First-principles data

Crystal	System	Method	Remark	Chlorine–hafnium bond length [Å]	H···A contact length of the accepted hydrogen bond (D = O) [Å]	Vertical position with respect to the top non-H surface atom prior to adsorption [Å]
α-cristobalite SiO₂(101) surface with 4.9 single silanol groups per nm²	Cl atom (in C2H7Cl2HfN2; bonded to Hf; accepting an H bond from O; one of 2 alike) of the adsorbed product of the step O-HfCl3* + Me2NNH2 → O-HfCl2(NHNMe2)* + HCl (earlier: HfCl4 binds at O-H and loses Cl as HCl), θ = 0.61 nm⁻²	r2SCAN+rVV10	the product may have lower forms	2.44	2.31	2.0